Compound	Space group	Case	Theory	Result
CoCl2(10-14)	-	top Co atom (originally bonded to 5 Cl) carrying 1 N2H4, 1.49 nm² cell	r2SCAN+rVV10	Bader charge of the Co atom 1.22 e; total Bader charge of the ligands 0.15 e; outward displacement of the Co atom 0.27 Å; length of the Co atom's shortest bond to the surface 2.38 Å; number of the Co atom's remaining bonds to the surface 5
stibnite antimony(III) sulfide	-	Co<sub>i</sub>	r2SCAN+rVV10	Bader charge of the Co atom (defect charge +2) 0.92 e; Bader charge of the Co atom (defect charge +1) 0.59 e; Bader charge of the Co atom (defect charge -3) 0.02 e; Bader charge of the Co atom (defect charge -5) 0.03 e
monoclinic arsenic(III) selenide	P2<sub>1</sub>/c, No. 14	Co<sub>i</sub>	r2SCAN+rVV10	Bader charge of the Co atom (defect charge +1) 0.62 e; Bader charge of the Co atom (defect charge 0) 0.41 e; Bader charge of the Co atom (defect charge -1) 0.24 e; Bader charge of the Co atom (defect charge -2) 0.31 e
HfZrO<sub>4</sub> (HZO)	P-1, No. 2	Co<sub>i</sub>, atomically ordered alloy	DFT (r2SCAN)	Bader charge of the Co atom (defect charge +4) 1.54 e; Bader charge of the Co atom (defect charge +3) 1.39 e; Bader charge of the Co atom (defect charge +2) 1.09 e; Bader charge of the Co atom (defect charge 0) 0.45 e; Bader charge of the Co atom (defect charge -1) 0.10 e
zinc-blende InAs	F-43m	interstitial Co	r2SCAN+rVV10	Bader charge of the Co atom (defect charge +2) 0.53 e; Bader charge of the Co atom (defect charge +1) 0.33 e